{"compound": "bare a-InGaZnO4", "system": "surface Ga atom (bonded to 3 O, and to N of the adsorbate; 1.9 Å below the adsorbate-free surface's top heavy atom) beside reacted ZrCp(NMe2)3 (split into C9H17N2Zr (on O and Zn) and C2H6N (on Ga)), adsorbed at a surface density of 0.86 × 10¹⁴ per cm²", "method": "r2SCAN on r2SCAN+rVV10 geometries", "remark": "one small patch, and a learned potential made the glass; other products may be lower", "Bader atomic charge q(Ga) in the electronic ground state [e]": 1.80, "QTAIM charge of Ga in the presence of the core hole, including the hole's charge [e]": 2.17}
{"compound": "wurtzite GaN", "space_group": "P63mc", "system": "v(Ga)–F(N) center, net charge -1 e", "method": "r2SCAN meta-GGA", "Ga Bader charge averaged over 2 atoms located 2.5 Å from the center of the defect [e]": 1.65, "Bader charge on a single Ga atom at 2.6 Å from the defect centre [e]": 1.65, "N Bader charge averaged over 3 atoms located 2.7 Å from the center of the defect [e]": -1.58, "Ga Bader charge averaged over 2 atoms located 3.3 Å from the center of the defect [e]": 1.61, "N Bader charge averaged over 2 atoms located 3.7 Å from the center of the defect [e]": -1.62, "Ga Bader charge averaged over 2 atoms located 3.8 Å from the center of the defect [e]": 1.62}
{"compound": "β-Ga2O3", "system": "O(i)–H(i) center, charge -1, atom: Ga with 5 O at 1.88 to 1.94 Å, 1.9 Å from the defect", "method": "r2SCAN meta-GGA", "ground-state q_Bader(Ga) [e]": 1.96, "Bader charge difference Δq of Ga (defective minus pristine crystal) [e]": 0.05}